DFT results

* Ni3Sn in R-3m, #166: DFT (LDA) net magnetic moment 0.22 μB per atom
* NaCl-type ZrS: DFT-PBEsol density 5.965 g/cm³, mean distance to the nearest neighbour 2.579 Å, lattice constant a 5.159 Å, mean distance from the Zr site to its 6 nearest neighbours 2.579 Å [measured: a = 5.25 Å (cF8)]
* HgPbO3 in R32, -2% biaxial strain in the (0001) plane: DFT-PBEsol energy relative to the unstrained cell 7.920 meV/atom, mean in-plane stress, positive in tension -4.209 GPa
* Mg3Zn3Ga4N8 in C2: PET-OMat-S (machine-learned potential) bulk modulus 92 GPa
* ordered InP0.5As0.5 in P-4m2, #115, -1.2% (001) biaxial strain: PBE+D3 volume 27.3 Å³ per atom
* Sc2YN3 in Immm, #71, cell parameters taken from Sc2InN3: DFT-PBE mean distance to the nearest neighbour 2.246 Å, mean distance from the Y site to its 6 nearest neighbours 2.334 Å
* AsP in Cmc21, #36: rev-vdW-DF2 bulk modulus 34 GPa
* AgIn2Sn2 in I4/mmm, #139: DFT-PBEsol calculated band gap 0.00 eV
* ordered In0.5Ga0.5P0.5As0.5 in Pmm2, #25, uniaxial strain ∥ [010]: -1.2%: DFT-PBEsol (remark: doubtful: the gap is so narrow that the bands may be crossed or inverted) calculated band gap 0.07 eV
* Na2HgI4 in I-4, #82: DFT-PBEsol mean electron effective mass 0.40 electron masses
* cubic SrTiO3 in Pm-3m, #221, (110) in-plane biaxial strain of +2.4%, no out-of-plane cell relaxation: GW (G0W0 from PBE) calculated smallest direct gap 3.417 eV [measured: unstrained SrTiO3 (Pm-3m): smallest direct gap 3.74 eV (photoelectrolysis quantum efficiency)]
* corundum-type Ga2O3: DFT-PBEsol hole mass (harmonic mean over directions) 1.364 m_e
* NaLiMn2S4 in Pmm2, +1% biaxial strain in the (001) plane: DFT-PBE (remark: not the ground state) longest distance from Na to its first shell of neighbours 2.854 Å, strain normal to the (001) plane -0.765 %
* AsNbS4 in Cm, #8: DFT (LDA) density of states within about 0.2 eV of the Fermi level 0.123 states/eV per atom
* InGa2As3 in R3, #146: DFT-PBEsol calculated band gap 0.00 eV
* Cd3SeTe2 in P-6m2, #187: PET-OMat-S (machine-learned potential) volume 27.4 Å³ per atom
* WSeTe in P-6m2: PBE+D3(BJ) volume 21.9 Å³ per atom
* rock-salt YAs in Fm-3m: WC density of states within about 0.2 eV of the Fermi level 0.117 states/eV per atom
* Li2NbBiO6 in R3, #146: DFT (LDA) calculated band gap 1.44 eV
* Sr2RuHfO6 in P4/mmm, #123: MACE-MPA-0 (machine-learned potential) lowest optical phonon at the zone centre (negative if imaginary) -36.45 cm⁻¹
* SnZnS2 in P-6m2, #187: PBE0@PBE calculated smallest direct gap 2.901 eV
* ordered Sr0.5Ca0.5Cd2Bi2 in P2/m, #10, (001) in-plane biaxial strain of +3%, no out-of-plane cell relaxation: DFT-PBEsol (remark: doubtful: the average over energy may be far from the value at the Fermi level itself, and can even change the other way) density of states within about 0.2 eV of the Fermi level 0.049 states/eV per atom
* TaRuNiAl in P4mm, #99: PET-OMat-S (machine-learned potential) lowest optical phonon at the zone centre (negative if imaginary) 131.8 cm⁻¹
* Si3Ge2Sn in P3m1, +1% biaxial strain in the (0001) plane, other dimensions held: PET-MAD-S 1.6 (machine-learned potential) lowest optical phonon at the zone centre (negative if imaginary) 59.14 cm⁻¹